First-principles data

According to HSE06 ΔSCF on r2SCAN+rVV10 geometries, an N atom (in a molecule with no bond to the surface; bonded to H and 2 Si; accepting an H bond from O, donating an H bond to O) of intact adsorbed SiMe3(NHSiMe3) on amorphous HfO<sub>2</sub> surface at a coverage of 6.7 OH per nm² (coverage 0.84 per nm²) (remark: not checked against measurements; one small patch, and a learned potential made the glass) has a N 1s core-level shift with respect to N with H and 2 Si neighbors in free SiMe3(NHSiMe3) of -0.47 eV.